Simulation summary

* LaNb₇O₁₂ in #14, copper at an interstitial site: r²SCAN, against HSE06's band edges depth of the donor charge transition level from the CBM 0.21 eV, acceptor ionization energy 1.00 eV, deepest defect transition level, from the nearer of the VBM and CBM 0.21 eV
* 24R-silicon carbide in #160, iron-for-silicon substitution: r²SCAN, against HSE06's band edges depth of the donor charge transition level from the CBM 1.60 eV, acceptor ionization energy 1.34 eV, deepest defect transition level, from the nearer of the VBM and CBM 1.27 eV, defect luminescence band maximum 1.06 eV, classical carrier capture barrier ΔE_b 1.01 eV
* MgHg₂CdS₄ in #121, oxygen at an interstitial site: r²SCAN+rVV10, against HSE06's band edges depth of the donor charge transition level from the CBM 1.20 eV, deepest defect transition level, from the nearer of the VBM and CBM 0.54 eV
* BaBi₂O₄ in #12, nitrogen at an interstitial site: r²SCAN+rVV10, against HSE06's band edges depth of the donor charge transition level from the CBM 1.77 eV, acceptor ionization energy 2.61 eV, deepest defect transition level, from the nearer of the VBM and CBM 1.77 eV
* Bi₁₂SnO₂₀ in #197, sulfur at an interstitial site: r²SCAN, against HSE06's band edges depth of the donor charge transition level from the CBM 1.55 eV, acceptor ionization energy 2.13 eV, deepest defect transition level, from the nearer of the VBM and CBM 1.55 eV
* ZnInAsSe in #160, nickel at an interstitial site: r²SCAN+rVV10, against HSE06's band edges depth of the donor charge transition level from the CBM 0.34 eV, deepest defect transition level, from the nearer of the VBM and CBM 0.34 eV
* AgCuHgSiSe₄ in #82, selenium self-interstitial: r²SCAN, against HSE06's band edges depth of the donor charge transition level from the CBM 0.65 eV, deepest defect transition level, from the nearer of the VBM and CBM 0.20 eV
* CaO (calcium oxide), hydrogen at an interstitial site: r²SCAN, against HSE06's band edges depth of the donor charge transition level from the CBM 1.68 eV, acceptor ionization energy 3.63 eV, deepest defect transition level, from the nearer of the VBM and CBM 1.68 eV, E_f(H_i⁺) at the VBM referenced to H₂(g) -0.99 eV
* Bi2MgO5 in Pbca, Au on Mg's site: a hydrogen-like model (on r²SCAN's band mass) (remark: a hydrogen-like estimate) depth of the donor charge transition level from the CBM 0.02 eV
* InAl2P3 in Cc, interstitial Li: a hydrogen-like model (on r²SCAN's band mass) (remark: a hydrogen-like estimate) depth of the donor charge transition level from the CBM 0.04 eV, deepest defect transition level, from the nearer of the VBM and CBM 0.04 eV
* BaIn2Se4 in Fddd, Ti on In's site: r²SCAN+rVV10, against HSE06's band edges depth of the donor charge transition level from the CBM 1.07 eV, acceptor ionization energy 2.59 eV, deepest defect transition level, from the nearer of the VBM and CBM 1.07 eV
* α-Y2Si2O7 in P-1, interstitial Ni: r²SCAN, against HSE06's band edges depth of the donor charge transition level from the CBM 1.65 eV, deepest defect transition level, from the nearer of the VBM and CBM 2.72 eV
* La₄Bi₂O₉ in #1, germanium-for-bismuth substitution: r²SCAN, against HSE06's band edges depth of the donor charge transition level from the CBM 1.35 eV, acceptor ionization energy 2.26 eV, deepest defect transition level, from the nearer of the VBM and CBM 1.35 eV
* Hf₂(CN₂)N₂ in #164, scandium-for-hafnium substitution: r²SCAN, against HSE06's band edges depth of the donor charge transition level from the CBM 2.94 eV, deepest defect transition level, from the nearer of the VBM and CBM 0.60 eV, acceptor ionization energy 0.60 eV
* InAsSe₃ in #36, oxygen at an interstitial site: r²SCAN+rVV10, against HSE06's band edges depth of the donor charge transition level from the CBM 1.10 eV, acceptor ionization energy 1.05 eV, deepest defect transition level, from the nearer of the VBM and CBM 0.17 eV
* Zn₂GaO₂N in #36, magnesium at an interstitial site: a hydrogen-like model (on r²SCAN's band mass) (remark: a hydrogen-like estimate) depth of the donor charge transition level from the CBM 0.03 eV, deepest defect transition level, from the nearer of the VBM and CBM 0.11 eV